1. C solute occupying an interstitial site at a Σ75 (3 4̄ 0)/(2 1̄1 10) asymmetric boundary in bcc Mo, θ = 52.2°, site ranked 118 of 140 by stability with a machine-learned interatomic potential (1 = most stable), 0.67 solute atoms/nm²: r²SCAN (remark: not checked against measurements) solute segregation energy with respect to the most stable solute site in bulk Mo (negative for attraction) -0.23 eV